Q: What does r²SCAN and r²SCAN+rVV10 give for NaRbS [P4/nmm]?
A: The low-frequency dielectric constant is 7.

Task: estimate the r²SCAN with spin–orbit coupling result for electrons in C10H8AgClN2 [C2/c] (remark: The undoped crystal's own electrons and holes change the coefficient by 10 μV/K or more up to 10¹⁸ per cm³ at 900 K, and the second set's often at heavier doping and lower temperature too. Those values hang on the gap, and on giving electrons and holes the same relaxation time. r2SCAN usually makes a gap too narrow. HSE06 gives these bands a gap of 2.67 eV; The electrons are so heavy that they may hop rather than move in bands, which the calculation assumes).
Answer: absolute Seebeck coefficient S(T = 600 K) at doping level N = 1e+18 cm⁻³ -786 uV/K, absolute Seebeck coefficient S(T = 600 K) at doping level N = 1e+19 cm⁻³ -588 uV/K, absolute Seebeck coefficient S(T = 600 K) at doping level N = 1e+20 cm⁻³ -389 uV/K and absolute Seebeck coefficient S(T = 600 K) at doping level N = 1e+21 cm⁻³ -187 uV/K

Q: What does r²SCAN with spin–orbit coupling give for valence-band holes in sodium hydrosulfide (NaSH) [P2₁/m]?
A: The absolute Seebeck coefficient S(T = 600 K) at doping level N = 1e+18 cm⁻³ is 780 uV/K, the absolute Seebeck coefficient S(T = 600 K) at doping level N = 1e+19 cm⁻³ is 581 uV/K, the absolute Seebeck coefficient S(T = 600 K) at doping level N = 1e+20 cm⁻³ is 384 uV/K and the absolute Seebeck coefficient S(T = 600 K) at doping level N = 1e+21 cm⁻³ is 195 uV/K.

Q: What does HSE06 with spin–orbit coupling give for valence-band holes in Ca₃O₄Zn [P4/mmm]?
A: The absolute Seebeck coefficient S(T = 600 K) at doping level N = 1e+18 cm⁻³ is 794 uV/K, the absolute Seebeck coefficient S(T = 600 K) at doping level N = 1e+19 cm⁻³ is 596 uV/K, the absolute Seebeck coefficient S(T = 600 K) at doping level N = 1e+20 cm⁻³ is 398 uV/K and the absolute Seebeck coefficient S(T = 600 K) at doping level N = 1e+21 cm⁻³ is 202 uV/K.

Task: estimate the HSE result for valence-band holes in AgErPb [P6̄2m].
Answer: absolute Seebeck coefficient S(T = 600 K) at doping level N = 1e+18 cm⁻³ -12 uV/K, absolute Seebeck coefficient S(T = 600 K) at doping level N = 1e+19 cm⁻³ -12 uV/K, absolute Seebeck coefficient S(T = 600 K) at doping level N = 1e+20 cm⁻³ -8 uV/K and absolute Seebeck coefficient S(T = 600 K) at doping level N = 1e+21 cm⁻³ 44 uV/K

Q: What does r²SCAN+U give for Ba₄CoO₁₂Re₂ [R3̄m] (for T = 600 K)?
A: The frequency at 50% cumulative lattice thermal conductivity for 100 nm grains is 61 cm^-1 and the frequency at 90% cumulative lattice thermal conductivity for 100 nm grains is 362 cm^-1.

Task: estimate the HSE06 with spin–orbit coupling result for valence-band holes in Ge₂Na₆S₇ [C2/c] (remark: The holes are so heavy that they may hop rather than move in bands, which the calculation assumes).
Answer: absolute Seebeck coefficient S(T = 300 K) at doping level N = 1e+18 cm⁻³ 705 uV/K, absolute Seebeck coefficient S(T = 300 K) at doping level N = 1e+19 cm⁻³ 507 uV/K, absolute Seebeck coefficient S(T = 300 K) at doping level N = 1e+20 cm⁻³ 310 uV/K and absolute Seebeck coefficient S(T = 300 K) at doping level N = 1e+21 cm⁻³ 122 uV/K

Task: estimate the r²SCAN+rVV10 result for Ag₂HgSe₂SnTe₂ [C2].
Answer: DOS-weighted average phonon frequency ω_av 104 cm^-1, Debye temperature from the first moment of the phonon density of states 200 K, largest gap in the phonon spectrum 19 cm^-1, E_ZPE 19.4 meV/atom and constant-volume specific heat capacity at 298 K 0.205 J/(g K)